Computed values

SOGGA run on Ba₄Sr₆PdPt (space group C2/m) finished: density of states within about 0.4 eV of the Fermi level = 1.036 states/eV per atom
PET-MAD-S 1.6 (machine-learned potential) run on Fr6H2BrCl3 (space group Cm), -3% biaxial strain in the (100) plane finished: volume = 39.2 Å³/atom
QSGW run on silicon carbide (SiC) (space group P3m1) finished: computed band gap = 3.00 eV; vs lab value: SiC (6H, P63mc): band gap 2.86 eV (298 K, indirect)
rVV10 run on SnHgSeTe (space group Pmc2₁) finished: volume = 29.6 Å³/atom
WC run on Sn5Ge4Pb3 (space group P3m1) finished: density of states within about 0.4 eV of the Fermi level = 0.212 states/eV per atom
PBEsol+DMFT run on LaCoNiAs₂ (space group I4̄m2) finished: largest lasting moment of a d shell in the paramagnet = 0.463 μB, largest instantaneous moment of a d shell = 1.423 μB, mass enhancement of the quasiparticles = 1.604
SevenNet-0 (machine-learned potential) run on BaScGeF (space group P4/nmm) finished: bulk modulus = 57 GPa
DFT-PBEsol run on YInN2 (space group I41/amd) finished: volume = 13.5 Å³/atom
DFT-PBEsol run on TiGeAs (space group I4mm) finished: elastic Debye temperature = 520.7 K
DFT-PBEsol run on Hf2ZrInC (space group P4/mmm) finished: density of states within about 0.2 eV of the Fermi level = 0.495 states/eV per atom, shear modulus (Hill average) = 82.59 GPa, Young's modulus (Hill average) = 209.5 GPa, elastic constant C11 = 299.4 GPa, elastic constant C12 = 81.23 GPa, elastic constant C13 = 79.48 GPa
PET-MAD-S 1.6 (machine-learned potential) run on Hf2Si (space group I4/mcm), +2% uniaxial strain along [110], other dimensions held finished: lowest optical phonon at the zone centre (negative if imaginary) = 103.2 cm⁻¹
DFT-PBEsol run on La6As3P (space group Cm), +0.5% uniaxial strain along [100] finished: volume = 32.1 Å³/atom